A 2D sheet of MnCo2Se6 (space group C2/m) (number of layers: 1) was studied in HISS, where its work function equals 6.36 eV.
Within PET-OMat-S (machine-learned potential), the (010) Bi3AsSe2 surface (space group C2/c) (slab thickness = 13.8 Å) is found to have a surface energy of 0.23 J/m2.
Neutral In on the Co site in InCoSb (space group F-43m) (24-atom supercell, elemental reference states) was studied in DFT (LDA) (remark: doubtful: it includes the strain energy of another functional's geometry), where its formation energy equals 0.84 eV.
Within DFT-HSE06, Ti3TaW4 (space group Cmm2) (remark: doubtful: it includes the strain energy of another functional's geometry) is found to have a formation energy of 0.04 eV/atom.
Within rev-vdW-DF2, a neutral vacancy on the Y sublattice (6-fold site) in Y3Al2 (space group P4/mbm) (Y-rich limit, 30-atom supercell) (remark: doubtful: it includes the strain energy of another functional's geometry) is found to have a formation energy of 3.17 eV.
Within SevenNet-l3i5 (machine-learned potential), L21 ScPd2Ga is found to have a formation energy of -0.87 eV/atom.
Within BEEF-vdW, Cd at the Ca position in CaAl4 (space group I4/mmm) (1 of 9 replaced) is found to have a density of states within about 0.4 eV of the Fermi level of 0.349 states/eV per atom.
Within vdW-DF2, the (010) In4AlAs3Sb2 surface (space group Cm) (slab thickness = 8.7 Å) is found to have an electron affinity of 4.33 eV.